## PdSe in P42/mmc
r2SCAN results
density ρ: 7.04 g cm⁻³
energy above the lowest-energy combination of other phases: 34 meV/atom
cohesive energy per atom: 3.67 eV atom⁻¹
electronic DOS g(E_F): 0.19 per eV per atom
experimental value: PdSe (P42/m): density 7.8 g/cm³